Calculated properties

Within PET-OMAD-S (machine-learned potential), Ag₂CdGeSSe₃ (Amm2) is found to have a ΔH_f of -0.3 eV atom⁻¹.
Within rev-vdW-DF2, Sn₃Se₄Te₂ (P3m1) is found to have a ΔH_f of -0.1 eV atom⁻¹.
Within DFT (LDA), TiNbMo₂O₆ (R3) (remark: doubtful: it includes the strain energy of another functional's geometry) is found to have a ΔH_f of -2.6 eV atom⁻¹.
CrRh₃ (Pmmn) was studied in DFT-PBEsol, where its ΔH_f equals -0.1 eV atom⁻¹.
Within WC, Ag₂HgSiS₂Se₂ (C2) (remark: doubtful: it includes the strain energy of another functional's geometry) is found to have a ΔH_f of -0.3 eV atom⁻¹.
Within DFT (r2SCAN), AlGaIn₆N₆Sb₂ (Cm) is found to have a ΔH_f of 0.0 eV atom⁻¹.
C₂₈H₁₄Br₂N₄ (P1̄) was studied in r2SCAN+D3(BJ), where its ΔH_f equals 0.0 eV atom⁻¹.
Sn₄Hg₄Te₃Se₅ (Cmm2) was studied in rev-vdW-DF2, where its ΔH_f equals -0.1 eV atom⁻¹.
Ru₄Zn₃Sn (I4/mmm) was studied in SevenNet-0 (machine-learned potential), where its ΔH_f equals 0.0 eV atom⁻¹.
Within DFT-PBEsol, MoFeIrPb (R3m) is found to have a ΔH_f of 0.5 eV atom⁻¹.
Ir₃Ni₂Cu (P4mm) was studied in vdW-DF-C09 (remark: doubtful: it includes the strain energy of another functional's geometry), where its ΔH_f equals 0.1 eV atom⁻¹.
Within DFT-PBEsol, ZrFePd₂ (I4/mmm) is found to have a ΔH_f of -0.5 eV atom⁻¹.